| crystal | space group | theory | total-energy difference E − E_I41/amd [meV per atom] |
|---|---|---|---|
| HfZrO4 | P21/c | MACE-MPA-0+D3(BJ) (machine-learned potential) | -7.08 |